DFT results

crystal & case & theory & remark & gain in potential energy (at 532.43 fs) [eV] & gain in potential energy (at 774.89 fs) [eV] & gain in potential energy (at 890.15 fs) [eV] \\
\hline
initially bare Si(100), with buckled dimers (p(2×2)), then modified (added Cl: 13.5 per nm²) & recoil ejection of SiCl3 from the surface, kick along the outward normal to the group SiCl3 as a whole, which has 1 Si-Si bond to the surface and whose Si lies 1.88 Å below the highest atom, 1.18 nm² cell at 0 K, one trajectory after a recoil of 3.445 eV & r2SCAN molecular dynamics & may be off, as the trajectory didn't conserve energy well & 2.74 & 2.43 & 2.39 \\